DFT results

formula, case, theory, remark, E(+2/0) − EV in terms of the 4H-SiC valence band edge [eV]
an O vacancy near the interface of SiO2 on the polar faces of 4H-SiC, "0.9 Å into the amorphous SiO2 from interface 1, the Si face, (0001), of 4H-SiC against SiO2", HISS, one site in one model; the same calculation in HSE06 missed its lab check, 0.67